When rhombohedral ZnMg3Se2Te2 (space group R3m) is calculated with PET-OMat-S (machine-learned potential), the bulk modulus is 40 GPa.

We ran HSE06 hybrid DFT on cubic PbCo2Fe (space group Fm-3m) and found that its bulk modulus is 105 GPa.

When rhombohedral AuK5As2 (space group R-3m) is calculated with MACE-MPA-0 (machine-learned potential), the bulk modulus is 18 GPa.

We ran DFT (PBEsol) on tetragonal SnNi2La2SiAs2 (space group P4mm) and found that its bulk modulus is 79 GPa.

When hexagonal In5AuY3 (space group P-62m) is calculated with HSE06 hybrid DFT, the bulk modulus is 69 GPa.

We ran DFT (PBEsol) on tetragonal Au2Cs3I (space group P4/mmm) and found that its bulk modulus is 14 GPa.

We ran PET-OMat-S (machine-learned potential) on tetragonal AlNiFe2C (space group P4/mmm) and found that its bulk modulus is 199 GPa.

When U2PN2 (space group P-3m1) is calculated with SevenNet-0 (machine-learned potential), the bulk modulus is 143 GPa.

When Mg3CdWO6 (space group R3m) is calculated with PET-OMat-S (machine-learned potential), the bulk modulus is 111 GPa.

We ran DFT (PBEsol) on tetragonal CuPdTi4 (space group P4/mmm) and found that its bulk modulus is 147 GPa.

When rhombohedral AlAuSe2 (space group R-3m) is calculated with vdW-DF2, the bulk modulus is 50 GPa.

We ran DFT (PBEsol) on orthorhombic SnCu2S2Te (space group Imm2) and found that its bulk modulus is 68 GPa.

We ran DFT (PBEsol) on hexagonal AlGaRh2Hf2 (space group P-6m2) and found that its bulk modulus is 159 GPa.

When cubic Pd7W (space group Fm-3m) is calculated with PET-OMat-S (machine-learned potential), the bulk modulus is 197 GPa.

We ran PET-OMAD-S (machine-learned potential) on Ti4SnC2Se (space group P-6m2) and found that its bulk modulus is 146 GPa.

We ran MACE-MPA-0 (machine-learned potential) on tetragonal Sn4PtNiFe2Nb4 (space group I-4) and found that its bulk modulus is 176 GPa.

We ran r2SCAN meta-GGA on monoclinic CuTa (space group P2_1/m) and found that its bulk modulus is 187 GPa.

We ran MACE-MPA-0 (machine-learned potential) on orthorhombic Pb3ZnSe2Te2 (space group Cmmm) and found that its bulk modulus is 40 GPa.

We ran MACE-MPA-0 (machine-learned potential) on orthorhombic Hg3Mg5 (space group Cmmm) and found that its bulk modulus is 41 GPa.

We ran WC on wurtzite MgTe (space group P6_3mc) and found that its bulk modulus is 37 GPa.

When monoclinic Ir2MnLa2 (space group C2/m) is calculated with PET-OMat-S (machine-learned potential), the bulk modulus is 91 GPa.

When trigonal MoBaPO6 (space group P312) is calculated with r2SCAN meta-GGA, the bulk modulus is 118 GPa.

We ran MACE-MPA-0 (machine-learned potential) on orthorhombic NbY3O7 (space group Pnma) and found that its bulk modulus is 126 GPa.

When ZrCdMg2 (space group P4/mmm) is calculated with HSE06 hybrid DFT (remark: doubtful: differences from other cells or methods may come from unequal k-meshes, smearings or other settings), the bulk modulus is 66 GPa.